DFT results

HfPdAs2 (P4/nmm) | r2SCAN meta-GGA | unscreened Drude plasma energy 5.13 eV | smallest eigenvalue of the unscreened plasma frequency tensor 3.51 eV | ħω of the lowest plasmon 18.48 eV | −Re(ε)/Im(ε) at a wavelength of 633 nm 0.35 | solar absorptance of an opaque sample 37 % | visible transmittance T_vis at a film thickness of 10 nm 24 %